GaAg2Ti (P63/mmc) by GGA-PBEsol => elastic tensor component C33 207.0 GPa, elastic tensor component C44 38.83 GPa, VRH Poisson's ratio 0.348, polycrystalline longitudinal elastic wave velocity v_l 4.660 km/s, transverse sound velocity v_t of the polycrystalline aggregate 2.250 km/s, Debye temperature from elastic constants 293.5 K
Sc2Sr2O5 (C2/m) by GW (G0W0@r2SCAN) => theoretical energy band gap 5.35 eV
GaPOS3 (P1), uniaxial strain ε = +1.2% along [001] by r2SCAN+rVV10 => average volume per atom 20.6 Å³ per atom
RhTi3 (Pm-3n) by GGA-PBEsol => DOS within ~0.2 eV of E_F 1.470 states/eV per atom
In2AlTi6N3 (C2/m) by GGA-PBEsol => DOS within ~0.4 eV of E_F 0.530 states/eV per atom, G_VRH 91.91 GPa, E_Hill 229.8 GPa, largest normal-mode wavenumber at the simulation cell's Brillouin-zone center 615.2 cm-1, formation energy referenced to the R-3m phases of Ti2InN and Ti2AlN 3.505 meV/atom, VRH Poisson's ratio 0.250
LuNbS4 (I41/a) by GGA-PBEsol => electron effective mass 0.86 mₑ
BeCu2BrCl3 (Cm) by HSE => theoretical minimum direct energy gap 3.849 eV
Rh2NbW5 (P-4m2) by GGA-PBEsol => lowest Γ-point phonon frequency excluding acoustic modes (imaginary reported as negative) 72.86 cm-1
ZnBeTe2 (P-4m2), uniaxial strain ε = +1.6% along [110] by r²SCAN => mean transverse normal strain -0.495 %
Nb2TaC2 (R-3m) by GGA-PBEsol => DOS within ~0.2 eV of E_F 0.372 states/eV per atom, G_VRH 143.4 GPa, E_Hill 364.8 GPa, elastic tensor component C11 491.5 GPa, elastic tensor component C12 118.6 GPa, elastic tensor component C13 179.4 GPa
Sc2N (P63mc) by BEEF-vdW => theoretical energy band gap 0.00 eV
Zn2STe (R3m), +3.6% shear, axes [0001] and [1-100] by r²SCAN => lowest Γ-point phonon frequency excluding acoustic modes (imaginary reported as negative) 36.26 cm-1
chi-Co3W, uniaxial strain ε = -1% along [0001] by BEEF-vdW => theoretical energy band gap 0.00 eV
La2OS2 (Ibam) by r2SCAN+D3(BJ) => one-third of the trace of the high-frequency dielectric tensor 5.838, static refractive index n(0) averaged over directions 2.416
ScGa2AlN4 (P-42m) by GGA-PBEsol => Debye temperature from elastic constants 581.3 K
MgCaGe (F-43m) by PBEsol+D3 (remark: without LO-TO splitting) => highest phonon wavenumber at q = 0 (without LO–TO splitting) 230 cm-1
BiMgRbCl6 (P312) by r²SCAN => theoretical minimum direct energy gap 4.525 eV
AlAg2SrGe (Imm2) by PET-OMat-S (machine-learned potential) (remark: without LO-TO splitting) => highest phonon wavenumber at q = 0 (without LO–TO splitting) 236 cm-1
BaSrZn2In2 (P-3m1) by r²SCAN => theoretical density 5.570 g/cm3, mean distance to the closest neighbouring atom 3.057 Å, cell length a 4.898 Å, unit cell dimension c 8.397 Å, In-site bond length averaged over the 3 nearest neighbours 2.829 Å
Sc6AsPS4 (C2/m) by r²SCAN => average volume per atom 18.4 Å³ per atom
Ru2LuP2 (I4/mmm) by MS-PBEl => average volume per atom 15.1 Å³ per atom
WTiN2 (I41/amd) by r²SCAN => theoretical energy band gap 0.00 eV
BeK2Rb2AsP (R3m), uniaxial [11-20] strain of -3%, laterally clamped by HSE => theoretical energy band gap 1.54 eV
Zn5S2Te3 (I-4m2) by HSE (remark: doubtful: it includes the strain energy of another functional's geometry) => enthalpy of formation -0.71 eV per atom